Computed values

We ran PET-OMAD-S (machine-learned potential) on TaZrMoP3 in R3 and found that its average volume per atom is 15.8 Å^3/atom.

When Ag2SnSTe2 in P3m1 is calculated with PET-OMAD-S (machine-learned potential), the average volume per atom is 23.3 Å^3/atom.